Calculated properties

Q: What does DFT (r2SCAN) give for Ru at the Σ9 (111)/(-1-15)[1-10] asymmetric tilt grain boundary in fcc Cu (one solute atom per 1.00 nm²) (remark: not checked against measurements)?
A: The surface segregation energy from a substitutional site in bulk Cu, solute at its most stable site on either fracture surface (negative if bound) is -0.04 eV.